| Compound | Space group | Functional | Remark | Calculated smallest direct gap [eV] |
|---|---|---|---|---|
| CdPb4S3Se2 | No. 107 | DFT-PBEsol | doubtful: the gap is so narrow that the bands may be crossed or inverted | 0.396 |